Simulation summary

Task: estimate the r²SCAN result for Zr diffusion along the coincidence interface of Cu(001) with TiN(001) (13:9 supercell match, relative rotation 33.7°, with the strain (1.5% and 1.5%) applied to TiN) (remark: this method missed its lab check; an idealized interface; may depend on the cell's width).
Answer: migration activation energy Em of interstitial(cy) Zr parallel to [110] 2.44 eV and migration activation energy Em of interstitial(cy) Zr parallel to [-110] 2.44 eV